Calculated properties

Formula & Symmetry & System & Functional & Remark & Result \\
\hline
ZnInGaO4 & R3m & Nb on In's site, ordered model, charge +2 & HSE06 (partly with r²SCAN force constants) + T-matrix & not checked against measurements; the defect's scattering is probably a little low; a charged defect's resonance can depend on the cell's size; the change in the bonds probably reaches beyond the atoms calculated; the real, disordered material conducts heat much less well & frequency of the lowest phonon-scattering resonance, sharp or broad, determined from scattering phase shifts 2.0 THz \\
Ge2Si≡Si• center near the interface of HfO$_2$/SiO$_2$ with Si$_{0.75}$Ge$_{0.25}$(001) coherently strained to Si & - & 0.6 Å into the Si0.75Ge0.25 from interface 4, the lower (001) face of Si0.75Ge0.25 against SiO2, total charge 0, reaction: Si• + HCl → Si-Cl + H & RPBE & one path at one site in one model; not checked against measurements & asymptotic reaction energy (separated reactants to separated products) 2.09 eV \\